Simulation summary

At the PBEsol on HSE06 geometries level, a vacancy of O in ZrSiO4 (space group I41/amd) (charge +1, spin 1/2, about Cs symmetry, nucleus: O with 1 Si at 1.66 Å and 2 Zr at 2.16 to 2.27 Å, 3.92 Å from the atom with the most spin) (remark: this charge is never the stable one) shows an isotropic part of the ¹⁷O hyperfine tensor of -4.43 MHz, an anisotropic ¹⁷O hyperfine coupling constant b (A∥ = a + 2b) of -1.30 MHz and a site spin magnetisation (Voronoi-cell integration) of 0.030 electrons.
At the HSE level, F substituting for O (F_{O}) in ZrHfO4 (space group Pc, #7) (on the O sublattice with 1 Hf and 2 Zr neighbours, average bond length 2.11 Å, total magnetization 0 μB for q = +1 and 1 μB for q = 0, in a metastable structure at q = +1) (remark: such values missed their lab check) shows a ΔE_rel at q = +1, initial geometry q = 0 of 1.02 eV, a Huang-Rhys parameter for charge state +1, from the relaxed geometry of charge state 0 of 22, an energy of the effective phonon mode at charge +1, 1D configuration coordinate for the +1/0 transition of 40 meV and an energy of the effective phonon mode at charge 0, 1D configuration coordinate for the +1/0 transition of 36 meV.